Crystal & Method & Remark & Thermodynamic threshold energy at 0 K [eV] \\
\hline
WCl(NH2)⁻ formation by electron attachment to gas-phase WCl2(NH2) with loss of a neutral chlorine atom & PBE0-D3(BJ)//ωB97X-D3(BJ) & not checked against measurements & 3.56 \\